initially bare Ge(100), with buckled dimers (p(2×2)), then modified (added Br: 12.5 per nm²), recoil ejection of GeBr2 from the surface, kick along the outward normal to the group GeBr2 as a whole, which has 2 Ge-Ge bonds to the surface and whose Ge lies 1.57 Å below the highest atom, 1.28 nm² cell at 0 K, one trajectory after a recoil of 3.29 eV | r2SCAN molecular dynamics | change in GeBr₂ height from 0 to 33.32 fs 0.530 angstrom | change in GeBr₂ height from 0 to 68.79 fs 1.01 angstrom | change in GeBr₂ height from 0 to 116.79 fs 1.51 angstrom | change in GeBr₂ height from 0 to 176.79 fs 2.01 angstrom | change in GeBr₂ height from 0 to 248.79 fs 2.52 angstrom | change in GeBr₂ height from 0 to 326.79 fs 3.03 angstrom